At the DFT-r2SCAN level, monoclinic Nb₂TaMo₆ (C2/m, monoclinic) (remark: doubtful: the k-mesh, or the interpolation on it, may be too coarse) shows a length of lattice vector a of 13.14 Å.